{"formula": "orthorhombic Mg2TaSb3O12", "sg": "Cmm2", "xc": "r²SCAN", "electron effective mass [m_0]": 0.45}
{"formula": "rhombohedral B2NP", "sg": "R3m", "xc": "PBE", "remark": "doubtful: the gap is so narrow that the bands may be inverted", "electron effective mass [m_0]": 0.41}
{"formula": "orthorhombic Ti2N2O", "sg": "Cmc2_1", "xc": "LDA", "electron effective mass [m_0]": 0.90}
{"formula": "monoclinic Si2GeO6", "sg": "C2", "xc": "vdW-DF2", "electron effective mass [m_0]": 0.56}
{"formula": "tetragonal Ca4NSbBr2", "sg": "I-4m2", "case": "at a pressure of 4 GPa", "xc": "revPBE+D3(BJ)", "electron effective mass [m_0]": 0.37}
{"formula": "orthorhombic B4PAs2Sb", "sg": "Pmm2", "xc": "PBE", "electron effective mass [m_0]": 0.30}
{"formula": "tetragonal Mg2LaTaN4", "sg": "I-4m2", "xc": "PBEsol", "electron effective mass [m_0]": 0.23}
{"formula": "ordered PtSe0.25S1.75", "case": "two-dimensional crystal, biaxially strained in plane by +1%", "xc": "GLLB-SC", "electron effective mass [m_0]": 0.68}
{"formula": "Cs2HfCl6", "sg": "Fm-3m", "case": "+3% biaxial strain in the (110) plane, other dimensions held", "xc": "PBEsol", "remark": "doubtful", "electron effective mass [m_0]": 1.97}
{"formula": "orthorhombic ordered W0.75Mo0.25S2", "sg": "Imm2", "xc": "PBE+D3(BJ)", "remark": "doubtful", "electron effective mass [m_0]": 0.54}
{"formula": "monoclinic KRbY2Cd2As4", "sg": "Cm", "case": "(001) in-plane biaxial strain of -1.5%", "xc": "PBE", "electron effective mass [m_0]": 0.34}
{"formula": "2H-WS2", "xc": "r2SCAN+rVV10", "electron effective mass [m_0]": 0.54}
{"formula": "tetragonal LaBiAl2O6", "sg": "I-42m", "xc": "PBEsol", "electron effective mass [m_0]": 0.29}
{"formula": "tetragonal ordered GaP0.2As0.8", "sg": "I-4m2", "xc": "LAK", "electron effective mass [m_0]": 0.07}
{"formula": "Pb2HfZrO6", "sg": "P4mm", "xc": "r²SCAN", "electron effective mass [m_0]": 0.33}
{"formula": "rhombohedral BiFeO3", "sg": "R3c", "xc": "PBEsol", "remark": "doubtful", "electron effective mass [m_0]": 4.48}
{"formula": "rhombohedral Cr2AlGaO6", "sg": "R3", "xc": "PW91", "remark": "not the ground state; doubtful", "electron effective mass [m_0]": 1.29}
{"formula": "tetragonal TiWO5", "sg": "I4mm", "xc": "PBE", "remark": "doubtful", "electron effective mass [m_0]": 0.39}
{"formula": "monoclinic W2SSe2Te", "sg": "Cm", "xc": "r2SCAN+D3(BJ)", "electron effective mass [m_0]": 0.51}
{"formula": "Sb2Ge3O9", "case": "two-dimensional crystal, +1.5% in-plane uniaxial strain perpendicular to the shortest lattice vector", "xc": "PBEsol", "electron effective mass [m_0]": 5.30}
{"formula": "CaAl2SnO6", "sg": "R32", "case": "at 15 GPa", "xc": "PBEsol", "electron effective mass [m_0]": 0.33}
{"formula": "orthorhombic Ga3PAsSb", "sg": "Imm2", "case": "+1.2% strain applied along the [001] axis", "xc": "GLLB-SC", "electron effective mass [m_0]": 0.05}
{"formula": "In2O3", "sg": "P-3m1", "xc": "r²SCAN", "electron effective mass [m_0]": 0.16, "experiment": "In2O3 (cubic, Ia-3): electron mass = 0.3 m_e"}
{"formula": "PbGeO2", "sg": "P4/nmm", "xc": "r²SCAN", "electron effective mass [m_0]": 0.38}
{"formula": "trigonal CdGe2I6", "sg": "P-3m1", "case": "(0001) in-plane biaxial strain of +2%", "xc": "GLLB-SC", "electron effective mass [m_0]": 0.71}
{"formula": "PF5", "sg": "P63/mmc", "case": "+4.5% shear strain between [1-100] and [0001]", "xc": "GLLB-SC", "electron effective mass [m_0]": 0.82}
{"formula": "trigonal S", "sg": "P3_221", "case": "+1.5% biaxial strain parallel to (0001), zero out-of-plane strain", "xc": "rev-vdW-DF2", "electron effective mass [m_0]": 0.63}
{"formula": "ilmenite-type MnNiO3", "case": "-2.4% biaxial strain parallel to (11-20), zero out-of-plane strain", "xc": "PBE+U", "remark": "doubtful", "electron effective mass [m_0]": 2.76}
{"formula": "orthorhombic K2S", "sg": "Pnma", "case": "with the lattice vectors of Rb2S", "xc": "vdW-DF-C09", "electron effective mass [m_0]": 0.32}
{"formula": "MnTiO3", "sg": "Imma", "xc": "PBEsol+U", "remark": "not the ground state", "electron effective mass [m_0]": 0.90}
{"formula": "ScCdInO4", "sg": "Imma", "case": "+3% uniaxial strain along [100]", "xc": "r²SCAN", "electron effective mass [m_0]": 0.28}
{"formula": "Li4SrSe2Br2", "sg": "P4/mmm", "xc": "PBE", "electron effective mass [m_0]": 0.66}